Simulation summary

At the HSE06 on r2SCAN geometries level, R3m InGaZnO₄ with 11.1% of the In atoms replaced by W (1.4×10²¹ cm⁻³) (non-SOC calculation, crystal with distinct Ga and Zn layers, ordered array of charge-neutral dopants, local symmetry C_s, undoped lattice constants from r2SCAN) (remark: not checked against measurements; one dopant per cell can't show mixed charge states; dopant states pin the Fermi level, so the carrier count is an estimate) shows a number of free electrons per dopant of 0.16.

At the LAK on r2SCAN geometries level, 4H-SiC (P63mc) at a substitutional As doping level of 7.6×10²⁰/cm³ (1.56% of C lattice sites) (neutral impurity under periodic boundary conditions, hexagonal-layer site surrounded by 4 Si, site-symmetry group 3m, cell held at the undoped r2SCAN lattice, without spin-orbit coupling) (remark: not checked against measurements; another form is close in energy, and other methods may prefer it) shows a number of free electrons per dopant of 1.